Calculated properties

CuTeF6 (space group P-1) | r2SCAN+U | Bader volume averaged over Cu sites 8.8 Å^3 | Bader volume averaged over Te sites 13.0 Å^3 | Bader volume averaged over F sites 15.2 Å^3
Hf₂Cr₃Mn (space group C2/m, no. 12) | r²SCAN | EFG Vzz (Hf) -1.78 ×10²¹ V/m² | η of the EFG at Hf 0.46 | absolute value of eQV_zz/h at the hafnium nucleus 145 MHz | Hf NQR frequency ν_NQR (highest line) 30.5 MHz | EFG Vzz (Mn) -2.91 ×10²¹ V/m² | η of the EFG at Mn 0.37
Zr₆MoRh (space group I4/mmm, no. 139) | r²SCAN | free-carrier plasma frequency 3.95 eV | vF,rms 3.44 ×10⁵ m/s | ρ0 × λ 11.7 ×10⁻¹⁶ Ω m² | lowest free-carrier plasma energy 2.94 eV | largest intraband plasma frequency 4.37 eV | ρ0λ along the best axis 9.64 ×10⁻¹⁶ Ω m²
CuPtRhS₄ (space group Imma, no. 74) | r²SCAN | EFG Vzz (Cu) 0.175 ×10²¹ V/m² | η of the EFG at Cu 0.96 | absolute value of eQV_zz/h at the copper nucleus 0.929 MHz | Cu NQR frequency ν_NQR (highest line) 0.531 MHz | EFG Vzz (Rh) -5.09 ×10²¹ V/m² | η of the EFG at Rh 0.33
Cu₅Ga₆ (space group Immm, no. 71) | r²SCAN | CIE L* 92 | a* value -1 | CIE b* 0.00 | C* 1
TiCuSiAs (space group P4/nmm, no. 129) | r²SCAN | reflectance at a wavelength of 450 nm 47 % | reflectance at a wavelength of 550 nm 48 % | reflectance at a wavelength of 633 nm 49 % | reflectance at a wavelength of 650 nm 49 %
NaGdF₄ (space group I4₁/amd, no. 141) | r2SCAN with spin–orbit coupling | spin magnetization μ₀M 1.00 T
Na₂PbCoO₄ (space group I4̄, no. 82) | HSE | maximum absolute local magnetic moment on Co (atomic-sphere integration) 2.50 μB